DFT results

PtSn2S3Se3 (space group Cm, no. 8), atomically thin sheet, 1L nanosheet | LDA (remark: doubtful) | VBM depth below vacuum 5.8 eV